| Compound | Space group | experiment | Functional | Unit-cell edge length a [Å] | ρ_calc [g/cc] | Mean nearest-neighbour distance [Å] | min. Br–1NN distance [Å] | First-shell Br bond distance (max.) [Å] |
|---|---|---|---|---|---|---|---|---|
| cubic CsPbBr3 | Pm-3m | a = 5.874 Å (cubic perovskite); CsPbBr3 (orthorhombic, Pnma): density = 4.87 g/cm³ (300 K) | PBEsol | 5.866 | 4.770 | 3.176 | 2.933 | 2.933 |